When polar orthorhombic (Pca21) HfO2 with Sr on 3.12% of the cation sites and W on 3.12% of the cation sites (stress-free, one quasi-random Hf30SrWO64 cell, single domain, axis 1 the long one and 3 along the polarization as counted from fluorite) is calculated with r2SCAN (remark: not checked against measurements), the elastic tensor component C44 is 91 GPa, the elastic tensor component C55 is 83 GPa and the elastic tensor component C66 is 126 GPa.

When polar orthorhombic (Pca21) HfO2 with Al on 3.12% of the cation sites, Y on 3.12% of the cation sites and compensating vacancies on 1.56% of the O sites (stress-free, one quasi-random Hf30AlYO63 cell, single domain, axis 1 the long one and 3 along the polarization as counted from fluorite) is calculated with r2SCAN (remark: not checked against measurements), the elastic tensor component C44 is 87 GPa, the elastic tensor component C55 is 75 GPa and the elastic tensor component C66 is 119 GPa.

We ran LDA on the polar Pca2₁ phase of HfO2 with 6.25 cat.% Sn ((001) film with ε_xx = ε_yy = 0% in the film plane, one quasirandom Hf30Sn2O64 supercell, monodomain, index 1 for the long axis, index 3 for the polarization direction relative to fluorite) (remark: not checked against measurements) and found that its elastic tensor component C44 is 96 GPa, its elastic tensor component C55 is 97 GPa and its elastic tensor component C66 is 141 GPa.

When Mg-doped, O-deficient Pca2_1 ZrO2 with Mg on 3.12% of cation sites and O vacancies on 1.56% (charge-compensating) plus 1.56% (uncompensated) of the O sites (0 GPa, Zr31MgO62 quasirandom supercell, single configuration, single domain, 1-axis on the long axis, 3-axis on the polarization vector as defined from cubic fluorite) is calculated with r2SCAN (remark: not checked against measurements), the elastic tensor component C44 is 78 GPa, the elastic tensor component C55 is 73 GPa and the elastic tensor component C66 is 107 GPa.

When Hf0.5Zr0.5O2 (polar orthorhombic, Pca2_1) co-doped with Gd on 12.5% and Si on 6.25% of cation sites, with charge-compensating vacancies on 3.12% of the O sublattice (0 GPa, Hf13Zr13Gd4Si2O62 quasirandom supercell, single configuration, single domain, 1-axis on the long axis, 3-axis on the polarization vector as defined from cubic fluorite) is calculated with PBEsol (remark: not checked against measurements; a more distorted form of the stress-free polar phase is lower), the elastic tensor component C44 is 60 GPa, the elastic tensor component C55 is 59 GPa and the elastic tensor component C66 is 89 GPa.

We ran PBEsol on La,F-codoped polar orthorhombic HfO2 (Pca2₁) with La on 12.5% of cation sites and F on 6.25% of anion sites (0 GPa, Hf28La4O60F4 quasirandom supercell, single configuration, single domain, 1-axis on the long axis, 3-axis on the polarization vector as defined from cubic fluorite) (remark: not checked against measurements) and found that its elastic tensor component C44 is 78 GPa, its elastic tensor component C55 is 78 GPa and its elastic tensor component C66 is 100 GPa.

We ran r2SCAN+rVV10 on the polar Pca2₁ phase of ZrO2 with 6.25 cat.% Ge and 6.25 cat.% Sn (0 GPa, Zr28Ge2Sn2O64 quasirandom supercell, single configuration, single domain, 1-axis on the long axis, 3-axis on the polarization vector as defined from cubic fluorite) (remark: not checked against measurements) and found that its elastic tensor component C44 is 77 GPa, its elastic tensor component C55 is 40 GPa and its elastic tensor component C66 is 93 GPa.